DFT results

free-standing slab model of the (101) surface of polar orthorhombic Pmn2_1 HfO₂ containing 6 cation layers, indexing cell: 3.4 × 5.1 × 3.8 Å, positive face: added F⁻, negative face: F replacing O, coverage per face: 1 per 26 Å² cell by HSE06 on r2SCAN+rVV10 geometries (remark: not checked against measurements; it may have no barrier to the lower form; only metastable; the k-mesh can miss a band edge) → electron affinity of the P+ face measured from the bulk EC 2.30 eV, bulk-referenced electron affinity (negative polarization face) 2.20 eV
a free-standing (111) film of 5 cation layers cut from monoclinic (P21/c) Hf0.5Zr0.5O2, Hf and Zr in alternate planes, with 1 NH3 taken up on each face per 49 Å² cell by one-shot HSE06 on r2SCAN+rVV10 orbitals and geometries (remark: not checked against measurements; sensitive to the arrangement of H; the k-mesh can miss a band edge) → electron affinity measured from the bulk EC to the mean of the two surface vacuum levels 1.38 eV
vacuum-separated ZrO₂ (110) slab containing 2 cation planes and constructed from the tetragonal structure (space group P42/nmc), indices in the a, b, c = 3.6, 3.6, 5.2 Å setting, adsorbate-free, no symmetry breaking allowed by HSE06 on r2SCAN+rVV10 geometries (remark: not checked against measurements; keeps its phase only while its symmetry is held; the k-mesh can miss a band edge) → electron affinity measured from the bulk EC to the mean of the two surface vacuum levels 2.53 eV
unsupported ultrathin film of rutile-phase TiO₂ (P42/mnm) consisting of 6 cation planes parallel to (101), 2×1 slab, coverage of 2 HCl per 50 Å² on each face by r2SCAN+rVV10 (remark: not checked against measurements; sensitive to the arrangement of H; the k-mesh can miss a band edge) → electron affinity measured from the bulk EC to the mean of the two surface vacuum levels 5.82 eV
a free-standing (100) film of 6 cation layers cut from θ (C2/m) Al2O3, indexed on a 11.8 × 2.9 × 5.6 Å cell, 2×1 cell, with 2 × (O replaced by NH) on each face per 33 Å² cell by r2SCAN+rVV10 (remark: not checked against measurements; sensitive to the arrangement of H; the k-mesh can miss a band edge) → electron affinity measured from the bulk EC to the mean of the two surface vacuum levels 0.25 eV